compound & symmetry & system & method & result \\
\hline
4H-SiC & P63mc & complex formed by a substitutional Ga impurity at the Si site and a C-site vacancy & r2SCAN & pairing energy ((Ga_Si–V_C)^+1 formed from Ga_Si^-1 + V_C^+2, energy released on pairing) 1.86 eV; pairing energy ((Ga_Si–V_C)^0 formed from Ga_Si^-1 + V_C^+1, energy released on pairing) 1.43 eV; pairing energy ((Ga_Si–V_C)^-1 formed from Ga_Si^-1 + V_C^0, energy released on pairing) 0.76 eV \\
ordered CuIn0.5Al0.5S2(102) surface & I-4 & outermost layer S, subsurface Cu2InAlS3, from the bulk band edges & HSE06 & ionization energy 6.17 eV \\
Mg5SeS4 & I4/mmm & (112) surface, ending in MgS over MgS, MgS and MgS, from the bulk band edges & HSE06 & ionization energy 5.88 eV \\
YbMn2Si2 & I4/mmm & neutral Yb-site vacancy, Yb-rich regime & r2SCAN & unrelaxed defect formation energy 3.89 eV; Δμ_tot 0.0 μB \\